{"compound": "RbOs2O6", "space_group": "Fd-3m, No. 227", "method": "r2SCAN", "formation energy from the elements [eV/atom]": -1.33}